| crystal | case | method | remark | result |
|---|---|---|---|---|
| the aqueous cleavage of the Ga-P bond of GaCl2(H2O)-PH2 (a cluster model of GaP) by HF | 3 further explicit waters, etchant at 1 mol/L, a path on which the metal first binds the new group | LC-ωPBE-D3(BJ)/SMD//B3LYP-D4 | this method missed its lab check; includes the metal's uptake of water; the metal may hold too few waters | Gibbs energy of the reactant complex relative to the separated reactants (25 °C) 5.0 kJ/mol; Gibbs energy of the first transition state relative to the separated reactants (Ga-F forms and H transfer, 25 °C) 25.0 kJ/mol; Gibbs energy of the first intermediate relative to the separated reactants (with the bond whole and a new group other than water on the metal, 25 °C) 3.0 kJ/mol; Gibbs energy of the second transition state relative to the separated reactants (H transfer, 25 °C) 32.0 kJ/mol; Gibbs energy of the second intermediate relative to the separated reactants (with the bond whole and a new group other than water on the metal, 25 °C) -11.8 kJ/mol; Gibbs energy of the product complex relative to the separated reactants (25 °C) -23.4 kJ/mol |
| the aqueous cleavage of the Si-N bond of SiF3-NHSiH3 (a cluster model of silicon nitride) by acid hydrolysis with H3O⁺ | 3 further explicit waters, etchant at 1 mol/L, associative path | DLPNO-CCSD(T)/CBS//B3LYP-D4 plus ωB97M-V/SMD solvation | this method missed its lab check; probably too high, as the hydronium must stay beside the bond | Gibbs energy of the reactant complex relative to the separated reactants (25 °C) 38.5 kJ/mol; Gibbs energy of the first transition state relative to the separated reactants (Si-O forms, 25 °C) 60.1 kJ/mol; Gibbs energy of the first intermediate relative to the separated reactants (adduct, 25 °C) 53.5 kJ/mol; Gibbs energy of the second transition state relative to the separated reactants (2 H transfers, 25 °C) 62.2 kJ/mol; Gibbs energy of the product complex relative to the separated reactants (25 °C) -14.5 kJ/mol |
| aqueous cleavage of the Si-O bond of Si(OH)2(O⁻)-OSiH3 (a cluster model of SiO2 in an alkali) by water | in neat water with 3 additional explicit waters, associative route | ωB97M-V/C-PCM//B3LYP-D4 | this method missed its lab check | Gibbs energy of the reactant complex relative to the separated reactants (25 °C) -30.1 kJ/mol; Gibbs energy of the first transition state relative to the separated reactants (Si-O forms, 25 °C) 19.3 kJ/mol; Gibbs energy of the intermediate relative to the separated reactants (adduct, 25 °C) -8.0 kJ/mol; Gibbs energy of the second transition state relative to the separated reactants (Si-O breaks, 25 °C) 17.8 kJ/mol; Gibbs energy of the product complex relative to the separated reactants (25 °C) -31.7 kJ/mol |
| GeH(GeH3)(OH)–H + HF reaction in water (Ge–H cleavage, germanium cluster model) | extra explicit H2O: 3, etchant: 1 mol/L, pathway: direct, no adduct | ωB97M-V/SMD//B3LYP-D4 | this method missed its lab check | Gibbs energy of the reactant complex relative to the separated reactants (25 °C) 19.3 kJ/mol; Gibbs energy of the transition state relative to the separated reactants (Ge-F forms, Ge-H breaks and 4 H transfers, 25 °C) 124.6 kJ/mol; Gibbs energy of the product complex relative to the separated reactants (25 °C) -14.1 kJ/mol |
| aqueous-phase scission of the niobium–oxygen bond in NbO(OH)2-ONbO(OH)2 (a molecular model for Nb2O5) by H3PO4 | explicit solvation by 3 further H2O, 1 mol dm⁻³ etchant, mechanism in which the metal first coordinates the new ligand | r2SCAN-D4/SMD//B3LYP-D4 | this method missed its lab check; includes the metal's uptake of water; the metal may hold too few waters; forms with a further bridge, which can be much lower, were left out | Gibbs energy of the reactant complex relative to the separated reactants (25 °C) -4.3 kJ/mol; Gibbs energy of the first transition state relative to the separated reactants (Nb-O forms, 25 °C) 0.3 kJ/mol; Gibbs energy of the first intermediate relative to the separated reactants (with the bond whole and a new group other than water on the metal, 25 °C) -16.2 kJ/mol; Gibbs energy of the second intermediate relative to the separated reactants (with the bond whole and a new group other than water on the metal, 25 °C) -52.4 kJ/mol; Gibbs energy of the third transition state relative to the separated reactants (2 H transfers, 25 °C) -34.6 kJ/mol; Gibbs energy of the third intermediate relative to the separated reactants (with the bond whole and a new group other than water on the metal, 25 °C) -28.1 kJ/mol |
| the aqueous cleavage of the W-O bond of WO2(OH)-OWO2OH (a cluster model of WO3) by acid hydrolysis with H3O⁺ | 3 further explicit waters, etchant at 1 mol/L, hydrolysis | ωB97M-V/C-PCM//B3LYP-D4 | this method missed its lab check; probably too high, as the hydronium must stay beside the bond; includes the metal's uptake of water; the metal may hold too few waters; forms with a further bridge, which can be much lower, were left out | Gibbs energy of the reactant complex relative to the separated reactants (25 °C) -12.8 kJ/mol; Gibbs energy of the transition state relative to the separated reactants (W-O breaks, 25 °C) 56.0 kJ/mol; Gibbs energy of the product complex relative to the separated reactants (25 °C) 46.8 kJ/mol |
| Si–C scission (cluster: SiF3-CH3, model for: low-k SiCOH, etchant: aq. F⁻) | explicit solvation by 2 further H2O, 1 mol dm⁻³ etchant, by an associative mechanism | PBE0-D3(BJ)/SMD//B3LYP-D4 | this method missed its lab check | Gibbs energy of the reactant complex relative to the separated reactants (25 °C) 36.2 kJ/mol; Gibbs energy of the intermediate relative to the separated reactants (adduct, 25 °C) -14.4 kJ/mol; Gibbs energy of the second transition state relative to the separated reactants (Si-O forms, Si-C breaks and H transfer, 25 °C) 111.3 kJ/mol; Gibbs energy of the product complex relative to the separated reactants (25 °C) -109.8 kJ/mol |
| aqueous cleavage of the Si-N bond of SiCl(OH)2-NHSiH3 (a cluster model of nitride with leftover Cl) by OH⁻ | explicit solvation by 3 further H2O, 1 mol dm⁻³ etchant, by an associative mechanism | PBE0-D3(BJ)/SMD//B3LYP-D4 | this method missed its lab check | Gibbs energy of the reactant complex relative to the separated reactants (25 °C) -23.7 kJ/mol; Gibbs energy of the first transition state relative to the separated reactants (Si-O forms and H transfer, 25 °C) 40.1 kJ/mol; Gibbs energy of the intermediate relative to the separated reactants (adduct, 25 °C) -19.6 kJ/mol; Gibbs energy of the second transition state relative to the separated reactants (Si-N breaks and 2 H transfers, 25 °C) 43.2 kJ/mol; Gibbs energy of the product complex relative to the separated reactants (25 °C) -51.5 kJ/mol |
| the aqueous cleavage of the Si-N bond of Si(NH2)2(OH)-NHSiH3 (a cluster model of silicon nitride) by NH2OH (by its O) | 3 further explicit waters, etchant at 1 mol/L, associative path | ωB97M-V/SMD//B3LYP-D4 | this method missed its lab check | Gibbs energy of the reactant complex relative to the separated reactants (25 °C) 20.7 kJ/mol; Gibbs energy of the first transition state relative to the separated reactants (Si-O forms, 25 °C) 60.2 kJ/mol; Gibbs energy of the first intermediate relative to the separated reactants (adduct, 25 °C) 23.2 kJ/mol; Gibbs energy of the second intermediate relative to the separated reactants (adduct, 25 °C) -6.2 kJ/mol; Gibbs energy of the third transition state relative to the separated reactants (2 H transfers, 25 °C) 57.2 kJ/mol; Gibbs energy of the third intermediate relative to the separated reactants (adduct, 25 °C) 28.0 kJ/mol |
| aqueous oxidation of the Si-Si bond of SiH(OSiH3)2-SiH3 (a cluster model of silicon's native oxide) by H2O2 | 3 additional explicit water molecules, 1 M etchant, stepwise oxidation | PBE0-D3(BJ)/SMD//B3LYP-D4 | this method missed its lab check | Gibbs energy of the reactant complex relative to the separated reactants (25 °C) 36.2 kJ/mol; Gibbs energy of the intermediate relative to the separated reactants (adduct, 25 °C) 67.3 kJ/mol; Gibbs energy of the second transition state relative to the separated reactants (Si-O forms, Si-Si breaks, O-O breaks and H transfer, 25 °C) 91.8 kJ/mol; Gibbs energy of the product complex relative to the separated reactants (25 °C) -494.5 kJ/mol |
| the aqueous cleavage of the Si-N bond of Si(NHSiH3)3-NH2 (a cluster model of silicon nitride) by acid hydrolysis with H3O⁺ | 3 further explicit waters, etchant at 1 mol/L, associative path | ωB97M-V/C-PCM//B3LYP-D4 | this method missed its lab check | Gibbs energy of the reactant complex relative to the separated reactants (25 °C) -22.6 kJ/mol; Gibbs energy of the first transition state relative to the separated reactants (Si-O forms, 25 °C) 14.6 kJ/mol; Gibbs energy of the intermediate relative to the separated reactants (adduct, 25 °C) 3.3 kJ/mol; Gibbs energy of the second transition state relative to the separated reactants (Si-N breaks and H transfer, 25 °C) 16.6 kJ/mol; Gibbs energy of the product complex relative to the separated reactants (25 °C) -77.5 kJ/mol |
| aqueous cleavage of the Si-O bond of Si(C(CH3)3)(OH)2-OSiH3 (a cluster model of a low-k film or a silane's monolayer) by OH⁻ | explicit solvation by 3 further H2O, 1 mol dm⁻³ etchant, by an associative mechanism | ωB97M-V/C-PCM//B3LYP-D4 | this method missed its lab check | Gibbs energy of the reactant complex relative to the separated reactants (25 °C) -14.4 kJ/mol; Gibbs energy of the first transition state relative to the separated reactants (Si-O forms, 25 °C) 56.5 kJ/mol; Gibbs energy of the intermediate relative to the separated reactants (adduct, 25 °C) 34.8 kJ/mol; Gibbs energy of the second transition state relative to the separated reactants (Si-O breaks, 25 °C) 48.7 kJ/mol; Gibbs energy of the product complex relative to the separated reactants (25 °C) -15.9 kJ/mol |
| water-induced Ta–N bond breaking at an oxidized tantalum nitride surface under aqueous conditions (cluster model: TaO(OH)2-NHTaO(OH)2) | hydrolysis in pure water, 3 additional explicit water molecules | PBE0-D3(BJ)/SMD//B3LYP-D4 | this method missed its lab check; includes the metal's uptake of water; the metal may hold too few waters; forms with a further bridge, which can be much lower, were left out | Gibbs energy of the reactant complex relative to the separated reactants (25 °C) -93.0 kJ/mol; Gibbs energy of the transition state relative to the separated reactants (Ta-N breaks, 25 °C) -52.1 kJ/mol; Gibbs energy of the product complex relative to the separated reactants (25 °C) -117.5 kJ/mol |
| aqueous oxidation of the Si-H bond of Si(SiH3)(CH3)(OH)-H (a cluster model of silicon with carbon) by peracetic acid | 3 additional explicit water molecules, 1 M etchant, stepwise oxidation | PBE0-D3(BJ)/SMD//B3LYP-D4 | this method missed its lab check | Gibbs energy of the reactant complex relative to the separated reactants (25 °C) 16.5 kJ/mol; Gibbs energy of the first transition state relative to the separated reactants (Si-O forms, 25 °C) 96.8 kJ/mol; Gibbs energy of the intermediate relative to the separated reactants (adduct, 25 °C) 80.4 kJ/mol; Gibbs energy of the second transition state relative to the separated reactants (H-O forms, Si-H breaks and O-O breaks, 25 °C) 103.5 kJ/mol; Gibbs energy of the product complex relative to the separated reactants (25 °C) -434.0 kJ/mol |
| Si–O bond cleavage in Si(OH)2F-OH by HF with H3O⁺ in aqueous solution | 3 more waters included explicitly, 1 mol dm⁻³ etchant with its components already associated, proceeds associatively | LC-ωPBE-D3(BJ)/SMD//B3LYP-D4 | this method missed its lab check | Gibbs energy of the reactant complex relative to the separated reactants (25 °C) 22.3 kJ/mol; Gibbs energy of the first transition state relative to the separated reactants (Si-F forms and H transfer, 25 °C) 51.4 kJ/mol; Gibbs energy of the first intermediate relative to the separated reactants (adduct, 25 °C) 34.4 kJ/mol; Gibbs energy of the second intermediate relative to the separated reactants (adduct, 25 °C) 16.5 kJ/mol; Gibbs energy of the third transition state relative to the separated reactants (Si-O breaks, 25 °C) 31.1 kJ/mol; Gibbs energy of the product complex relative to the separated reactants (25 °C) 8.8 kJ/mol |
| attack of OH⁻ on Si(CH2SiH3)2(OH)-CH2SiH3 (a cluster representing SiC or SiCO) with Si–C cleavage in water | explicit solvation by 3 further H2O, 1 mol dm⁻³ etchant, by an associative mechanism | r2SCAN-D4/SMD//B3LYP-D4 | this method missed its lab check | Gibbs energy of the reactant complex relative to the separated reactants (25 °C) -8.0 kJ/mol; Gibbs energy of the first transition state relative to the separated reactants (Si-O forms, 25 °C) 64.4 kJ/mol; Gibbs energy of the intermediate relative to the separated reactants (adduct, 25 °C) 51.1 kJ/mol; Gibbs energy of the second transition state relative to the separated reactants (Si-C breaks and H transfer, 25 °C) 116.6 kJ/mol; Gibbs energy of the product complex relative to the separated reactants (25 °C) -87.4 kJ/mol |
| aqueous oxidation of the Si-P bond of SiH2(OH)-PH2 (a cluster model of phosphorus-doped silicon) by H2O2 | 3 additional explicit water molecules, 1 M etchant, stepwise oxidation | ωB97M-V/C-PCM//B3LYP-D4 | this method missed its lab check | Gibbs energy of the reactant complex relative to the separated reactants (25 °C) 25.0 kJ/mol; Gibbs energy of the first intermediate relative to the separated reactants (adduct, 25 °C) 83.2 kJ/mol; Gibbs energy of the second transition state relative to the separated reactants (H transfer, 25 °C) 92.1 kJ/mol; Gibbs energy of the second intermediate relative to the separated reactants (adduct, 25 °C) 45.6 kJ/mol; Gibbs energy of the third transition state relative to the separated reactants (P-O forms, Si-P breaks, O-O breaks and 2 H transfers, 25 °C) 102.6 kJ/mol; Gibbs energy of the product complex relative to the separated reactants (25 °C) -402.1 kJ/mol |
| aqueous Si-Ge oxidation by CH3CO3H (SiGe cluster model: Si(GeH3)2F-GeH3) | 3 additional explicit water molecules, 1 M etchant, stepwise oxidation | LC-ωPBE-D3(BJ)/SMD//B3LYP-D4 | this method missed its lab check | Gibbs energy of the reactant complex relative to the separated reactants (25 °C) 21.6 kJ/mol; Gibbs energy of the intermediate relative to the separated reactants (adduct, 25 °C) 48.2 kJ/mol; Gibbs energy of the second transition state relative to the separated reactants (Ge-O forms, Si-Ge breaks, O-O breaks and 2 H transfers, 25 °C) 99.0 kJ/mol; Gibbs energy of the product complex relative to the separated reactants (25 °C) -430.4 kJ/mol |
| cleavage of the Si–C bond in Si(CH2SiH3)(OH)2-CH2SiH3 (model cluster for SiC or SiCO) by aqueous F⁻ | explicit solvation by 3 further H2O, 1 mol dm⁻³ etchant, by an associative mechanism | ωB97M-V/SMD//B3LYP-D4 | this method missed its lab check | Gibbs energy of the reactant complex relative to the separated reactants (25 °C) 19.8 kJ/mol; Gibbs energy of the first transition state relative to the separated reactants (Si-F forms, 25 °C) 49.5 kJ/mol; Gibbs energy of the intermediate relative to the separated reactants (adduct, 25 °C) 48.8 kJ/mol; Gibbs energy of the second transition state relative to the separated reactants (Si-C breaks and H transfer, 25 °C) 141.9 kJ/mol; Gibbs energy of the product complex relative to the separated reactants (25 °C) -52.8 kJ/mol |
| Si nitride Si-N scission by HF (Si(OH)2F-NHSiH3 cluster, aqueous phase) | explicit solvation by 3 further H2O, 1 mol dm⁻³ etchant, by an associative mechanism | PBE0-D3(BJ)/SMD//B3LYP-D4 | this method missed its lab check | Gibbs energy of the reactant complex relative to the separated reactants (25 °C) 11.3 kJ/mol; Gibbs energy of the first transition state relative to the separated reactants (Si-F forms and 2 H transfers, 25 °C) 41.6 kJ/mol; Gibbs energy of the first intermediate relative to the separated reactants (adduct, 25 °C) 19.9 kJ/mol; Gibbs energy of the second transition state relative to the separated reactants (H transfer, 25 °C) 19.4 kJ/mol; Gibbs energy of the second intermediate relative to the separated reactants (adduct, 25 °C) -11.7 kJ/mol; Gibbs energy of the third transition state relative to the separated reactants (Si-N breaks, 25 °C) 0.9 kJ/mol |
| aqueous-phase Si-N cleavage by HF + H3PO4 in SiF3-NHSiH3 (SiN cluster model) | 3 more waters included explicitly, 1 mol dm⁻³ etchant with its components already associated, proceeds associatively | LC-ωPBE-D3(BJ)/SMD//B3LYP-D4 | this method missed its lab check | Gibbs energy of the reactant complex relative to the separated reactants (25 °C) 27.0 kJ/mol; Gibbs energy of the first transition state relative to the separated reactants (Si-F forms and H transfer, 25 °C) 31.3 kJ/mol; Gibbs energy of the first intermediate relative to the separated reactants (adduct, 25 °C) 3.8 kJ/mol; Gibbs energy of the second transition state relative to the separated reactants (H transfer, 25 °C) 4.6 kJ/mol; Gibbs energy of the second intermediate relative to the separated reactants (adduct, 25 °C) -17.6 kJ/mol; Gibbs energy of the third transition state relative to the separated reactants (Si-O forms, 25 °C) -14.3 kJ/mol |
| HF-aided aqueous reaction of water with the SiGe model cluster Si(GeH3)(OH)2-GeH3 that breaks the Si–Ge bond | extra explicit H2O: 3, etchant: 1 mol/L, pathway: direct, no adduct | ωB97M-V/C-PCM//B3LYP-D4 | this method missed its lab check | Gibbs energy of the reactant complex relative to the separated reactants (25 °C) 22.4 kJ/mol; Gibbs energy of the first transition state relative to the separated reactants (Si-O forms, Si-Ge breaks and H transfer, 25 °C) 90.3 kJ/mol; Gibbs energy of the intermediate relative to the separated reactants (with the bond broken and a new group on the center, 25 °C) 81.5 kJ/mol; Gibbs energy of the product complex relative to the separated reactants (25 °C) -68.0 kJ/mol |
| Ge-O bond breaking by HF2⁻(aq) in GeO2 modeled as a Ge(OH)3-OGe(OH)3 cluster | explicit solvation by 3 further H2O, 1 mol dm⁻³ etchant, by an associative mechanism | ωB97M-V/C-PCM//B3LYP-D4 | this method missed its lab check | Gibbs energy of the reactant complex relative to the separated reactants (25 °C) -5.1 kJ/mol; Gibbs energy of the first transition state relative to the separated reactants (Ge-F forms, 25 °C) 3.4 kJ/mol; Gibbs energy of the first intermediate relative to the separated reactants (adduct, 25 °C) 1.9 kJ/mol; Gibbs energy of the second transition state relative to the separated reactants (H transfer, 25 °C) 3.4 kJ/mol; Gibbs energy of the second intermediate relative to the separated reactants (adduct, 25 °C) 2.4 kJ/mol; Gibbs energy of the third transition state relative to the separated reactants (Ge-O breaks, 25 °C) 11.9 kJ/mol |
| aqueous cleavage of the Si-N bond of SiCl(OH)2-NHSiH3 (a cluster model of nitride with leftover Cl) by HF | explicit solvation by 3 further H2O, 1 mol dm⁻³ etchant, by an associative mechanism | PBE0-D3(BJ)/SMD//B3LYP-D4 | this method missed its lab check | Gibbs energy of the reactant complex relative to the separated reactants (25 °C) 14.4 kJ/mol; Gibbs energy of the first transition state relative to the separated reactants (Si-F forms and 2 H transfers, 25 °C) 44.7 kJ/mol; Gibbs energy of the first intermediate relative to the separated reactants (adduct, 25 °C) 16.1 kJ/mol; Gibbs energy of the second intermediate relative to the separated reactants (adduct, 25 °C) -11.1 kJ/mol; Gibbs energy of the third transition state relative to the separated reactants (Si-N breaks, 25 °C) 6.4 kJ/mol; Gibbs energy of the product complex relative to the separated reactants (25 °C) -42.5 kJ/mol |